First-principles data

a single C adatom on bare TiN(100) was studied in r2SCAN+rVV10, where its d(ad–N), shortest, most stable site equals 1.32 Å, its Δz from the clean surface's topmost atom, at the most stable binding site equals 1.08 Å, its q_Bader at the most stable adsorption site equals -0.22 e and its magnitude of the Hirshfeld atomic spin population N↑ − N↓ of the adatom at the minimum-energy site equals 0.00 Bohr magnetons.